Computed values

r2SCAN run on Zr3IrN (zirconium iridium nitride) (space group Cmcm) finished: resistivity ρ at 300 K = 45 μΩ cm
r2SCAN run on NiPdGe (space group P4/nmm) finished: resistivity ρ at 300 K = 12 μΩ cm